Crystal  Symmetry  Case  Theory  Remark  Result  measured
PdFeSi2(001)  P21, no. 4  4.7 Å film  PBE  doubtful  surface energy 1.11 J m⁻²  -
Hg5S4Te  I-4m2, no. 119  -  optB86b-vdW  doubtful: it includes the strain energy of another functional's geometry  E_f -0.15 eV per atom  -
α-V2O5(010)  Pmmn, no. 59  17.5 Å film  PBE  -  electron affinity (EA) 5.58 eV  V2O5 (Pmmn): electron affinity = 6.46 eV
HfTe2  -  neutral tellurium vacancy (VTe) in a sheet, 36-atom cell, Hf-rich  LDA  doubtful: it includes the strain energy of another functional's geometry  defect formation enthalpy ΔHf 1.43 eV  -
Zn4S3Se  Cm, no. 8  -  PBEsol  -  atomic volume 20.0 Å3/atom  -
GaIn(110)  Pm-3m, no. 221  7.5 Å film  LDA  -  work function Φ 4.28 eV  -
Zr3HfO8  Pmm2, no. 25  niobium-for-zirconium substitution (NbZr) (site 2 of 2), 1 in 12  RPBE  doubtful: it includes the strain energy of another functional's geometry  ΔE_sub 3.21 eV  -
Ca2SrF6(110)  Immm, no. 71  6.5 Å film  PBE  -  electron affinity (EA) 1.46 eV  -
GeSb2Se4  R3m, no. 160  sheet, 1 layer  LDA  doubtful: it includes the strain energy of another functional's geometry  E_f -0.22 eV per atom  -
ZrHf3O8  Cmmm  (010) surface, 10.4 Å film  HSE06@PBE  -  IP 8.21 eV  -
tetragonal gamma-AlLiO2(001)  -  7.8 Å film  PBEsol  -  electron affinity (EA) 2.55 eV  -
PtCo2Fe3  P2/m, no. 10  -  PBE  -  DOS within ~0.4 eV of EF 0.942 states/eV per atom; spin polarisation of the electronic states near the Fermi level -62.87 %; largest atomic spin magnetic moment 2.878 μB  -
NiRuGeSi(001)  P21/m, no. 11  12.9 Å film  PBE  -  surface energy 1.46 J m⁻²  -
GeSi5  Imm2, no. 44  -  PET-OMat-S (machine-learned potential)  -  E_f 0.01 eV per atom  -
Mo2W3Si10  Fmmm, no. 69  -  WC  -  E_f -0.47 eV per atom  -
YF3(10-10)  P-3m1, no. 164  13.6 Å film  PET-OMAD-S (machine-learned potential)  -  surface energy 0.38 J m⁻²  -
SnNa4S4(001)  P-421c, no. 114  14.0 Å film  HSE06@PBE  -  calculated electronic band gap 3.00 eV  bulk SnNa4S4 (tetragonal, second modification): band gap = 3.25 eV
CaHfO2F2  R3m  neutral Hf interstitial, 24-atom cell, from the pure elements  PBEsol  doubtful  defect formation enthalpy ΔHf 5.44 eV  -
hcp Pd(10-10)  -  14.1 Å film  revPBE  -  DOS within ~0.2 eV of EF 2.055 states/eV per atom  -
WGeSi(001)  C2/m, no. 12  12.1 Å film  PBE  doubtful: it includes the strain energy of another functional's geometry  surface energy 1.21 J m⁻²  -
CuZnNi2  Fm-3m, no. 225  -  LDA  -  Fermi-surface average of vF 6.289 10⁵ m/s  -
Si  R-3m, no. 166  phosphorus on a lattice site (PSi), under -2.4% of biaxial strain in the (111) plane, 1 in 32  PBEsol  -  calculated gap between the highest occupied and lowest unoccupied levels 0.000 eV  -
TiGeO4  Pnc2, no. 30  aluminum-for-titanium substitution (AlTi), 1 in 4  LDA  -  total magnetic moment per cell 0.961 μB; largest atomic spin magnetic moment 0.193 μB  -
Cu2NiCo2  Immm, no. 71  -  EAM (force field)  -  bulk modulus 156 GPa  -
Y2ScInN4  Cm  (010) surface, 8.4 Å film  PBE  -  electron affinity (EA) 2.64 eV  -
Heusler LiPd2Ge  Fm-3m  (110) surface, 6.4 Å film  LDA  -  DOS within ~0.2 eV of EF 0.456 states/eV per atom  -
Ag3Pd(11-20)  P-6m2, no. 187  7.0 Å film  EAM (force field)  -  surface energy 1.21 J m⁻²  -
In2Zn3S6  P3m1, no. 156  lithium-for-zinc substitution (LiZn) (site 3 of 3), 1 in 9  vdW-DF-cx  -  calculated gap between the highest occupied and lowest unoccupied levels 0.000 eV  -
Be4CdS3Se2  R3m, no. 160  -  MACE-MPA-0 (machine-learned potential)  -  atomic volume 17.9 Å3/atom  -
CsAgO  I4/mmm  Cl substituting for O, 1 in 12  LDA  doubtful: it includes the strain energy of another functional's geometry  ΔE_sub 1.36 eV  -
VYO4(110)  I41/amd, no. 141  7.5 Å film  RPBE  -  calculated electronic band gap 2.78 eV  bulk VYO4 (I41/amd): band gap = 3.7 eV (phosphor host, Eu activated)
BAlP2  R3m  (11-20) surface, 5.3 Å film  HSE06  -  electron affinity (EA) 3.73 eV  -